Calculated properties

[r2SCAN+rVV10] YSbSe4 (No. 9): D_calc = 5.40 g/cc, signed distance to the hull of all other phases (positive above) = 13 meV per atom, cohesion energy = 4.03 eV per atom
[r2SCAN+rVV10] InSiPS2 (No. 11): magnetic moment = 0.00 μB/atom
[r2SCAN+U] NaCu2O2 (No. 12): bulk modulus B0 = 79 GPa
[r2SCAN+U] V2SiO6 (No. 62): magnetic moment = 0.00 μB/atom
[r2SCAN] HfTi2Mn8Zn (No. 8): volume = 14.8 Å^3/atom
[r2SCAN+U] CuO (No. 15): calculated smallest valence-to-conduction band separation at the same k-point = 1.63 eV
[r2SCAN+U+rVV10] CuSeO4 (No. 62): bulk modulus B0 = 70 GPa
[r2SCAN+rVV10] Y2Te2S (C2/m): D_calc = 4.86 g/cc, signed distance to the hull of all other phases (positive above) = 16 meV per atom, cohesion energy = 5.27 eV per atom
[r2SCAN] HfNbCu2 (No. 99): volume = 15.8 Å^3/atom
[r2SCAN+U] ZnFeIn2Ga2O7N (No. 8): calculated smallest valence-to-conduction band separation at the same k-point = 1.77 eV
[r2SCAN+DMFT at 600 K, paramagnetic] Ba4Os3O12 (No. 166), double counting: following, bands: r2scan, kelvin: 600: paramagnetic DMFT band gap = 0.0 eV, DMFT instantaneous local magnetic moment = 2.04 Bohr magnetons
[r2SCAN+U] Cr2Si5O12 (No. 2): maximum on-site magnetic moment = 2.90 Bohr magnetons, spontaneous magnetization = 0.00 T, energy gain of the FM state over the most stable alternative spin configuration = -284 meV per magnetic atom